[scalar-relativistic r2SCAN] isolated neutral B–Br diatomic system, lowest-energy electronic state found: HOMO energy at 0.4 Å = -2.67 eV, HOMO energy at 0.45 Å = -2.69 eV, HOMO energy at 0.5 Å = -2.70 eV, HOMO energy at 0.6 Å = -2.61 eV, HOMO energy at 0.7 Å = -2.37 eV, HOMO energy at 0.8 Å = -3.27 eV
[LC-ωPBE-D3(BJ)/SMD//B3LYP-D4] oxidation of the germanium model compound Ge(GeH3)F2–GeH3 at its Ge–Ge bond by the HO2⁻ anion in water, stepwise oxidative pathway, 1 M etchant, 3 added explicit waters (remark: this method missed its lab check; no saddle was found, so a constrained structure stands in for it): first transition-state free energy referenced to the reactants at infinite separation (germanium–oxygen bond formation, 25 °C) = 22.3 kJ mol⁻¹
[ωB97X-D3(BJ)] gaseous CH2BrI⁻, doublet, in loosely held pieces, anion of: bromoiodomethane: C-H distance (min.) = 1.078 Å, d(C–Br) = 1.864 Å, d(C–I) = 3.682 Å
[DD-PBE0 on r2SCAN+rVV10 geometries] perovskite BaTiO3 with 6 Hf for Ti in 8 formula units, one quasi-random cell, stress-free, space group P4mm (remark: not checked against measurements): computed VBM–CBM gap = 4.7 eV